Formula, Symmetry, Method, Result
SnLaBiPbO6, R3, DFT-PBEsol, ρ 8.193 g/cm^3; average nearest-neighbor distance 2.186 Å; unit cell dimension a 5.999 Å; lattice constant c 30.04 Å; avg. distance from Bi to its 3 NNs 2.317 Å; avg. distance from La to its 3 NNs 2.370 Å
Ba2Zn4Si3GeO14, Pm, DFT-r2SCAN, ρ 4.428 g/cm^3; average nearest-neighbor distance 1.783 Å; unit cell dimension a 7.613 Å; b-axis lattice constant 6.646 Å; lattice constant c 7.654 Å; angle β between the conventional lattice vectors a and c 117.4 °
ordered W0.5Mo0.5Se0.125S0.125Te1.75, P1, r²SCAN+rVV10, ρ 8.327 g/cm^3; average nearest-neighbor distance 2.656 Å; unit cell dimension a 7.008 Å; b-axis lattice constant 7.008 Å; lattice constant c 14.57 Å; avg. distance from Se to its 3 NNs 2.565 Å
Y6Pd4MgGa, I4/mmm, DFT-r2SCAN, ρ 6.448 g/cm^3; average nearest-neighbor distance 3.014 Å; unit cell dimension a 4.988 Å; lattice constant c 21.80 Å; avg. distance from Mg to its 14 NNs 3.346 Å; avg. distance from Ga to its 14 NNs 3.371 Å
ordered Cs0.5Na0.5Mg0.75Cd0.25Sb, Cm, DFT-r2SCAN, ρ 4.183 g/cm^3; average nearest-neighbor distance 3.108 Å; unit cell dimension a 20.50 Å; b-axis lattice constant 4.918 Å; lattice constant c 8.517 Å; angle β between the conventional lattice vectors a and c 114.5 °
Ba2Pt2Ga2SnPbGe2, C2, DFT-r2SCAN, ρ 8.847 g/cm^3; average nearest-neighbor distance 2.734 Å; unit cell dimension a 6.691 Å; b-axis lattice constant 10.63 Å; lattice constant c 6.733 Å; angle β between the conventional lattice vectors a and c 90.67 °
Au4In4Te3Se5, P1, DFT-HSE06, ρ 6.593 g/cm^3; average nearest-neighbor distance 2.511 Å; unit cell dimension a 8.132 Å; b-axis lattice constant 8.276 Å; lattice constant c 8.542 Å; avg. distance from Te to its 3 NNs 2.748 Å
Ta2MoZnGa, Pmc21, DFT-r2SCAN, ρ 12.45 g/cm^3; average nearest-neighbor distance 2.512 Å; unit cell dimension a 3.474 Å; b-axis lattice constant 6.750 Å; lattice constant c 6.747 Å; avg. distance from Ga to its 9 NNs 2.631 Å
TaNbIr4, P1, DFT-r2SCAN, ρ 18.76 g/cm^3; average nearest-neighbor distance 2.718 Å; avg. distance from Ta to its 12 NNs 2.811 Å; avg. distance from Nb to its 12 NNs 2.809 Å
ordered Al1.5Ga0.5Te5, P1, HSE06+D3, ρ 5.144 g/cm^3; average nearest-neighbor distance 2.652 Å; unit cell dimension a 7.233 Å; b-axis lattice constant 8.326 Å; lattice constant c 8.293 Å; avg. distance from Al to its 4 NNs 2.644 Å
Cr8B3C, C2, DFT-r2SCAN, ρ 7.006 g/cm^3; average nearest-neighbor distance 2.137 Å; unit cell dimension a 4.165 Å; b-axis lattice constant 14.39 Å; lattice constant c 4.175 Å; angle β between the conventional lattice vectors a and c 119.3 °
Pt2Ag7, P-62m, DFT-r2SCAN, ρ 12.45 g/cm^3; average nearest-neighbor distance 2.777 Å; unit cell dimension a 7.893 Å; lattice constant c 2.830 Å; avg. distance from Pt to its 11 NNs 2.840 Å